DFT results

Within r2SCAN+U, Ca3Co2V3O12 (space group C2/c) (remark: the magnetic order is undecided) is found to have a magnetic moment of 0.2 μB/atom. Within r2SCAN, a (311) slab of cubic PbSi7 (space group P-43m) is found to have a surface energy of 1.1 J/m2. Within r2SCAN, against HSE06's band edges, the Tl_Ge defect in triclinic Ge3Si13 (space group P1) is found to have a defect's acceptor level, above the valence-band top of 0.09 eV and a defect's deepest level, from the nearer band edge of 0.09 eV. Within HSE06, Au2SnF8 (space group P-1) is found to have a calculated band gap of 3.1 eV. Within HSE06, monoclinic Ta3O6N (space group Cm) is found to have a volume of 14 Å³/atom. A (011) slab of orthorhombic LuBi16Mg7O48 (space group Fmmm) was studied in r2SCAN, where its surface energy equals 1.2 J/m2. Within r2SCAN+U, monoclinic Cu2MoO5 (space group C2/m) is found to have a volume of 13 Å³/atom. Ba3Lu4O9 (space group R3) was studied in r2SCAN, where its shear modulus equals 58 GPa and its Young's modulus equals 149 GPa. Within the study of a defect (r2SCAN, against HSE06's band edges), the F_i defect in cubic In3AlP4 (space group P-43m) is found to have a defect's formation energy in mid-gap, under the growth that favours it of 1.77 eV and an interstitial's formation energy in mid-gap, from its element of -2.89 eV. Within r2SCAN, a (10-11) slab of trigonal YAlTeO6 (space group P-31c) (remark: may be polar) is found to have a surface energy of 1.6 J/m2. Within HSE06, tetragonal Ag2InGaTe4 (space group I-4) is found to have a volume of 33 Å³/atom. A (11-20) slab of rhombohedral Sr3NiPtO6 (space group R-3c) was studied in r2SCAN, where its surface energy equals 1.1 J/m2.